Crystal	System	Method	Remark	Result
α-GaN	Fe_Ga–P_N pair, charge -1, Cs symmetry, local vibrational mode: the highest of 3, mainly a stretch of Ga-P, in a phonon gap	r2SCAN	-	kinetic energy distribution (KED) fraction for the P atom in the defect 0.72; fraction of the mode's kinetic energy on a Ga atom 2.20 Å from the defect's P atom 0.19; fraction of the mode's kinetic energy on a Fe atom 2.21 Å from the defect's P atom 0.03; vibration angle of the defect's P atom with respect to the c-axis 64 degrees
4H-SiC	Be_Si–Sc_Si pair, 4H polytype, charge -1, C1 symmetry, local vibrational mode: the only one, mostly of atoms other than the defect's Be, in a phonon gap	r2SCAN	the structure may be metastable in r2SCAN; the structure changed as it relaxed	fraction of the mode's kinetic energy on a C atom 1.82 Å from the defect's Be atom 0.39; fraction of the mode's kinetic energy on a C atom 1.81 Å from the defect's Be atom 0.13; kinetic energy distribution (KED) fraction for the Be atom in the defect 0.07; fraction of the mode's kinetic energy on a C atom 1.77 Å from the defect's Be atom 0.02